Simulation summary

When Li5PtSr (P4/mmm, tetragonal) is calculated with r²SCAN, the net spin moment is 0.04 Bohr magnetons per atom.

We ran r2SCAN+rVV10 on BrGeP (P3m1, trigonal) and found that its net spin moment is 0.00 Bohr magnetons per atom.